Computed values

Formula	Space group	System	Functional	Remark	Result
Pt3In2	P63/mmc	Ge_Pt, substituted fraction x = 1/24	r²SCAN	-	substitutional energy 1.37 eV
CrZn4	I4/m	-	PBEsol	-	single-crystal elastic constant C13 75.43 GPa; single-crystal elastic constant C33 150.2 GPa; single-crystal elastic constant C44 52.94 GPa; maximum atom-resolved spin moment 3.245 μB; VRH Poisson's ratio 0.346; polycrystalline longitudinal sound velocity 4.388 km s⁻¹
Zr2TaMoC4	P1	neutral Ta-on-Mo antisite, 32-atom cell, from the pure elements	r²SCAN	-	formation energy -1.81 eV
PbCdSn3Te5	Cm	-	r²SCAN	-	mean nearest-neighbour (NN) distance of tin for a coordination number of 6 3.183 angstrom; mean nearest-neighbour (NN) distance of cadmium for a coordination number of 6 3.113 angstrom
Y3ScO6	R-3	In_Sc (site 1 of 2), substituted fraction x = 1/4	HSE06	-	calculated widest gap in the density of states around EF 5.948 eV; calculated HOMO-LUMO energy gap ΔEHL 5.948 eV
(110) MgRh2Si surface	Fm-3m	4.2 Å thick	PBEsol	doubtful	density of states within about 0.2 eV of the Fermi energy 0.482 states/eV per atom
LaScCu4	P6/mmm	(10-10) surface, 3.7 Å film	r²SCAN	doubtful	density of states within about 0.2 eV of the Fermi energy 0.860 states/eV per atom
SnGe2Te3	Cm	Ga_Ge (site 4 of 4), substituted fraction x = 1/12	r²SCAN	-	substitutional energy -0.21 eV
Y2TaPd9	P4/mmm	Y_Pd^{0} (site 4 of 4), 24-site supercell, all Δμ = 0 relative to the elemental phases	r²SCAN	-	formation energy 2.15 eV
Sr2FeTaO6	P21/c	(010) surface, 11.2 Å film	r²SCAN	not the ground state	ionization potential (IP) 5.26 eV
Hf3TiAl8	R3m	Zr substituting for Hf (next to 12 Al, 1 Hf and 3 Ti), 1 in 12	r²SCAN	-	substitutional energy -0.28 eV
LiZrNiIn	F-43m	-	HSE06	-	calculated widest gap in the density of states around EF 0.828 eV; calculated HOMO-LUMO energy gap ΔEHL 0.828 eV
Al2AsSb	P3m1	V_Sb^{0} (site 1 of 2), 32-atom supercell	HSE06	-	calculated widest gap in the density of states around EF 0.364 eV; calculated HOMO-LUMO energy gap ΔEHL 0.000 eV
Sc2Pd2Ge	C2/c	Au substituting for Pd, 1 in 12	PBEsol	-	density of states within about 0.4 eV of the Fermi energy 0.574 states/eV per atom
AuCu5Sn4Bi2	P3m1	V_Bi^{0} (next to 6 Cu), 36-site supercell, all Δμ = 0 relative to the elemental phases	PBEsol	-	formation energy 1.65 eV
ZnWO4	P21/c	(001) surface, 5.1 Å film	HISS	-	EA 4.05 eV
RbLi2YCl6	R-3	-	HSE12s	-	calculated widest gap in the density of states around EF 6.868 eV; calculated HOMO-LUMO energy gap ΔEHL 6.868 eV
AlNbO4	P2	F_O (site 4 of 6), substituted fraction x = 1/24	PBEsol	-	substitutional energy 0.99 eV
SrNi4O8	R-3m	-	LDA+U	-	density of states within about 0.4 eV of the Fermi energy 0.302 states/eV per atom; spin polarisation of the electronic states near the Fermi level 13.85 %; maximum atom-resolved spin moment 1.721 μB
Ca3InN3	P63/m	-	r²SCAN	-	lattice parameter a 7.420 angstrom; c-axis lattice parameter 5.046 angstrom
GdPd2Ga2Si	Cmmm	-	PET-OMat-S (machine-learned potential)	-	bulk elastic modulus 108 GPa
C40 CrSi2	-	Zn_Si, substituted fraction x = 1/18	LDA	doubtful: it includes the strain energy of another functional's geometry	substitutional energy 0.96 eV
Co3GaAl3	R-3m	-	PBEsol	-	density of states within about 0.4 eV of the Fermi energy 0.542 states/eV per atom; spin polarisation of the electronic states near the Fermi level 6.40 %; maximum atom-resolved spin moment 0.250 μB
CdHg4S2Se3	Imm2	Hg_i^{0}, 30-site supercell, all Δμ = 0 relative to the elemental phases	optB88-vdW	doubtful: it includes the strain energy of another functional's geometry	formation energy 1.89 eV